- missing O atom near the interface of amorphous HfO₂ with amorphous In₂O₃, 0.0 Å into the amorphous HfO2 from interface 1: HISS (remark: one site in one model; shallow levels aren't counted; a lower structure may be missing) stable charge across the gap of amorphous In2O3 2 e